Calculated properties

crystal & case & theory & remark & result \\
\hline
amorphous InGaZnO_x (In/Ga/Zn molar ratio 1/2/1) & nearest metal to an H on metal at an O vacancy holding one H (charge -1; with two electrons trapped on metals) & HSE06 ΔSCF on r²SCAN geometries & not checked against measurements; a learned potential made the glass; some sites may ionize in a larger cell; some sites aren't minima in HSE06; some sites include a lasting rearrangement of the glass; most sites are probably less stable than at charge +1 & scatter (1σ) of the core-level Ga 2p binding-energy shift (over 15 sites where that is Ga) 0.28 eV \\
reaction Si2H6* → 2 SiH3* on Si-terminated tetragonal MoSi2(112) precovered with 3.6 (Cp) per nm² & 1.65 nm² cell & harmonic transition-state theory on r²SCAN+rVV10//rev-vdW-DF2 & the same calculation in rev-vdW-DF2 missed its lab check on clean surfaces' barriers; the barrier may be too high, as the path starts above the reactants' lowest state; the layer rearranges into a higher form than its reference, and a lower one may exist; the search may have missed a lower arrangement of the layer & log10 of the forward rate constant in s⁻¹ (200 °C) -5.3; log10 of the forward rate constant in s⁻¹ (300 °C) -2.4; log10 of the forward rate constant in s⁻¹ (400 °C) -0.4; log10 of the reaction probability per collision from the gas (300 °C, if the layer doesn't block it) -15.1 \\
HfO$_{2}$ (Pca2₁) doped with Ti at 6.25% of the cation sublattice & clamped to the polar phase's (001) plane at 0% biaxial strain, in its own lowest orientation, one quasi-random Hf30Ti2O64 cell & DFT (PBEsol) & not checked against measurements & energy relative to the polar Pca21 film 0.0 meV per formula unit \\
hydroxylated α-cristobalite SiO$_{2}$(101) (single silanols, 4.9 OH/nm²) & C atom (in C2H6GaN; bonded to 3 H and N; one of 2 alike) of the adsorbed product of the step O-Ga(NMe2)2* + H → O-Ga(NMe2)* + HNMe2 (earlier: Ga(NMe2)3 monomer binds at O-H and loses NMe2 as HNMe2), coverage 0.61 per nm² & r²SCAN on r²SCAN+rVV10 geometries & the product may have lower forms & Bader charge of C (ground state) 0.35 e; Bader charge of C (with the core hole, counting its charge) -0.75 e; adsorbate's gain of Bader electrons with the core hole (which overstates the charge transfer) 0.12; range of the initial-state C 1s shifts over the like atoms (highest less lowest) 0.06 eV \\
2H-WSe$_{2}$ & pair made of O on the Se site and P on the Se site (O$_\text{Se}$–P$_\text{Se}$), 2H polytype, at the measured lattice, charge -1, C3v symmetry, local vibrational mode: the 3rd highest of 5 & RPBE & - & harmonic wavenumber 390 cm-1 \\
hydroxylated monoclinic ZrO2(-111), with 4.5 bridging OH per nm² & Sn atom (bonded to 4 N, and to O of the surface) of intact adsorbed Sn(NMe2)4, coverage 0.75 per nm² & HSE06 ΔSCF on r²SCAN+rVV10 geometries & its lab check passed, but had no case like this; its calibration, in a metal, may not carry over; a bond of the surface opens & core-level Sn 3d5/2 binding energy (from the vacuum level of the adsorbate-free surface, calibrated to one measured line) 491.12 eV \\
Al dangling bond (backed by three N) with added OH near the interface of Si3N4 on the polar faces of Al0.25Ga0.75N & 0.7 Å into the Al0.25Ga0.75N from interface 1, the metal face, (0001), of Al0.25Ga0.75N against Si3N4 & DFT (r2SCAN) & one site in one model; its depth differs with its charge; this method missed its lab check & O-H bond length (charge state 0) 0.979 Å; harmonic O-H stretch wavenumber (charge state 0) 3343 cm-1; anharmonic O-H stretch wavenumber (charge state 0) 3035 cm-1; harmonic O-D stretch wavenumber (charge state 0) 2434 cm-1; anharmonic O-D stretch wavenumber (charge state 0) 2272 cm-1 \\
aqueous conversion of [Ge(C2H4O2)(OH)3]⁻ (trigonal bipyramidal, singlet, ligand bound by 2 alcohol O) to [Ge(C2H5O2)(OH)4]⁻ (trigonal bipyramidal, singlet, ligand bound by 1 alcohol O, protonated at alcohol O) & balanced by liquid water; ligand, in any protonation state: ethylene glycol & PBE0-D3(BJ)/SMD//B3LYP-D4 with no outer waters & not checked against measurements & standard Gibbs energy change at 25 °C 26.2 kJ/mol \\
amorphous InGaZnO_x (In/Ga/Zn molar ratio 1/4/1) & O atom (bonded to 1 In and 2 Ga; 3.83 Å from the defect) at interstitial H (charge -1; as H on metal; nearest metals In at 1.7 Å, Ga at 2.6 Å, In at 2.7 Å, Ga at 2.8 Å and Zn at 2.8 Å) & DFT (r2SCAN) & such values missed their lab check; a learned potential made the glass; usually not the lowest form at this charge & quadrupole coupling C_Q of ¹⁷O 6.61 MHz; field-gradient asymmetry η 0.51 \\
gaseous SiEtF3 & name: ethyltrifluorosilane & binary-encounter-Bethe (BEB) theory on G0W0 levels//ωB97X-D3(BJ) & not checked against measurements & total electron-impact ionization cross section at 200 eV 9.49 Å²; total electron-impact ionization cross section at 500 eV 5.96 Å²; total electron-impact ionization cross section at 1000 eV 3.72 Å² \\
fluorine-on-oxygen substitutional defect in amorphous indium-gallium-zinc oxide (In:Ga:Zn molar ratio of 3:1:1) & mean over sites & DD-PBE0 + transition-state theory with r²SCAN prefactors & a learned potential made the glass; not checked against measurements; a lower hop is often missed; one hop doesn't show how mobile it is & log10 of the lowest-barrier hop's rate per second (charge +1, F moves to another place, at 100 °C) -6.6; log10 of the lowest-barrier hop's rate per second (charge +1, F moves to another place, at 250 °C) -1.0; log10 of the lowest-barrier hop's rate per second (charge +1, F moves to another place, at 400 °C) 2.1 \\
gaseous Mn(OH)(Me-amd) & name: (N,N'-dimethylacetamidinato)(hydroxo)manganese & G0W0@ωB97X-D3(BJ)//ωB97X-D3(BJ) & not checked against measurements & binding energy of occupied level 31 (counted from the highest, with levels of like energy grouped) 29.0 eV \\
Si–O bond cleavage in Si(OH)$_{3}$-OSiH$_{3}$ (a cluster model of SiO$_{2}$) by H$_{3}$PO$_{4}$ in aqueous solution & 1 further explicit water, etchant at 1 mol/L, associative path & ωB97M-V/SMD//B3LYP-D4 & this method missed its lab check & Gibbs energy of the reactant complex relative to the separated reactants (25 °C) 14.6 kJ/mol; Gibbs energy of the first transition state relative to the separated reactants (Si-O forms, 25 °C) 44.7 kJ/mol; Gibbs energy of the first intermediate relative to the separated reactants (adduct, 25 °C) 42.4 kJ/mol; Gibbs energy of the second transition state relative to the separated reactants (H transfer, 25 °C) 76.8 kJ/mol; Gibbs energy of the second intermediate relative to the separated reactants (adduct, 25 °C) 56.6 kJ/mol; Gibbs energy of the third transition state relative to the separated reactants (Si-O breaks, 25 °C) 60.4 kJ/mol \\
the aqueous cleavage of the Si-O bond of Si(OSiH3)F2-OSiH3 (a cluster model of SiO2) by HF2⁻ & 6 further explicit waters, etchant at 1 mol/L, associative path & PBE0-D3(BJ)/SMD//B3LYP-D4 & this method missed its lab check; the change with temperature is unreliable & log10 of the Eyring rate per bond in s⁻¹ (80 °C, 1 mol/L of etchant) 5.0 \\
Cl/Si$_{0.5}$Ge$_{0.5}$(100)-(2×1) at a coverage of one Cl on each dimer atom & etch step (*Ge)GeCl3 → *GeCl + GeCl2(g) (GeCl2 leaving; once the site has reacted with 2 HCl), at the Ge that starts bonded to Cl at 2.15, Cl at 2.15, Cl at 2.16 and Ge at 2.49 Å, whose 2.15 Å bond breaks, whose 2.49 Å bond breaks, 1.22 nm² cell & r²SCAN+rVV10 & includes the strain of a crowded layer; one random arrangement of the alloy & Ge-Cl distance at the transition state (a bond that the reaction forms) 2.47 Å; Ge-Cl distance at the transition state (a bond that the reaction breaks) 2.52 Å; Ge-Ge distance at the transition state (a bond that the reaction breaks) 2.91 Å \\
hafnon (HfSiO$_{4}$) & pair made of P on the Si site and a H interstitial (P$_\text{Si}$–H$_\text{i}$), charge -1, spin 1/2, about C1 symmetry, nucleus: Hf with 8 O at 2.09 to 2.33 Å, 3.76 Å from the atom with the most spin & PBEsol on HSE06 geometries & this charge is never the stable one; the isotropic part lacks core polarization & isotropic ¹⁷⁷Hf hyperfine coupling a 13.3 MHz; axial ¹⁷⁷Hf hyperfine coupling b (A∥ = a + 2b) 1.99 MHz \\